Compound; Space group; System; Functional; Average outward displacement of the defect's nearest neighbors [angstrom]; Greatest distance moved by any host atom [angstrom]
rhombohedral CoIrSi4; R-3m; neutral silicon-on-cobalt antisite defect, 24-atom supercell; PBEsol; 0.161; 0.169
tetragonal GaAlP2; P-4m2; neutral vacant gallium site (site 2 of 2), 24-atom supercell; PBE; -0.014; 0.055
TaW2N3; P-6m2; neutral W vacancy, 24-atom cell; PBE; 0.046; 0.098
orthorhombic Mo2WSi6; C222; neutral tungsten-on-molybdenum antisite defect, 36-atom supercell; r2SCAN; 0.003; 0.008
rhombohedral ScCl3; R-3; neutral vacant scandium site, biaxial ε∥ = +1.5% on (0001), 32 atoms/cell; PBE+D3(BJ); -0.183; 0.305
hexagonal W3TaSe8; P-6m2; neutral vacant selenium site (site 2 of 4), 36-atom supercell; PBE+D3(BJ); -0.072; 0.081
triclinic Zr6HfC2N5; P1; neutral vacant zirconium site (site 5 of 6), 28-atom supercell; PBE; 0.113; 0.140
fluorite-type Sn2Pt; -; neutral vacant tin site, 24-atom supercell; PBE; 0.093; 0.155
orthorhombic SnZr4Hf3; Pmm2; neutral hafnium-on-zirconium antisite defect (next to 5 Hf, 1 Sn and 6 Zr), 32-atom supercell; PBE; -0.011; 0.022
monoclinic AlGaIn2O6; Cm; neutral aluminum-on-indium antisite defect (4-fold site), 30-atom supercell; PBE; -0.249; 0.369
Pb2ZrTiO6; Pmm2; neutral O vacancy (next to 2 Zr), 30-atom cell; PBE; 0.028; 0.156
tetragonal Ca4PSbO; I4mm; neutral vacant calcium site (6-fold site), 35-atom supercell; PBEsol; 0.528; 0.528